Simulation summary

Crystal, Space group, Theory, Result
Ag2PtCa5, "Pbam, #55", DFT (r2SCAN), interband imaginary permittivity ε″ at 3 eV 3.4; interband imaginary permittivity ε″ at 5 eV 3.0
TaNbMo3, C2/m, DFT (r2SCAN), density of states at the Fermi level 0.50 per eV per atom
Sn6LaCa, "P4/mmm, #123", DFT (r2SCAN), plasma energy ħω_p 6.18 eV; RMS Fermi velocity 9.21 ×10⁵ m/s; ρ·λ 12.7 ×10⁻¹⁶ Ω m²; minimum plasma energy ħω_p 5.99 eV; largest principal plasma frequency 6.56 eV; ρ0λ along the best axis 11.4 ×10⁻¹⁶ Ω m²
SrHCl3, "P2_1/c, #14", DFT (r2SCAN), stiffness matrix element C44 13.3 GPa; stiffness matrix element C55 15.8 GPa; stiffness matrix element C66 12.0 GPa; stiffness matrix element C15 -6.0 GPa; stiffness matrix element C25 -1.4 GPa; stiffness matrix element C35 -6.1 GPa
Y8C3NSe4, "R-3m, #166", DFT (r2SCAN), EFG Vzz (C) 0.25 ×10²¹ V/m²; C-site field-gradient asymmetry parameter 0.71; EFG Vzz (N) 0.17 ×10²¹ V/m²; N-site field-gradient asymmetry parameter 0.00; N NQCC (absolute value) 0.082 MHz; highest nuclear quadrupole resonance frequency of nitrogen 0.062 MHz
K2(H6TeO6)(NO3)2·2H2O, P21/c, DFT (r2SCAN), effective electron mass in the b direction 1.2 mₑ; electron effective mass along [10−1] 2.0 mₑ; electron eff. mass (26° off the (100) normal) 6.9 mₑ
SnAlNb14, "P4/mmm, #123", DFT (r2SCAN), Re(ε) at 633 nm -7.7; imaginary part of the dielectric constant at a wavelength of 633 nm 25
TlKCs2F6, "Fm-3m, #225", DFT (r2SCAN), number of 6p electrons per thallium atom in filled states 0.6; DOS-weighted average of E − E_VBM over occupied Tl 6p states -2.28 eV; number of 2p electrons per fluorine atom in filled states 5.7; DOS-weighted average of E − E_VBM over occupied F 2p states -1.03 eV